First-principles data

Formula	Case	Functional	Remark	Quadrupole interaction constant C_Q of the ⁷¹Ga nucleus [MHz]	EFG asymmetry parameter η
amorphous InGaZnO4 generated with a cooling rate of 3 K/ps	Ga atom (with a share of the trapped electrons; neighbours O at 1.87, 1.87 and 1.92 Å; nearest metal In at 2.61 Å; 1.47 Å from the defect) at an O vacancy (charge 0; the missing O was bonded to 1 In, 1 Ga and 1 Zn; nearest metals Ga at 1.5 Å, Zn at 1.8 Å, In at 1.8 Å, In at 3.4 Å and Zn at 3.4 Å)	r²SCAN	such values missed their lab check; a learned potential made the glass	-20.3	0.18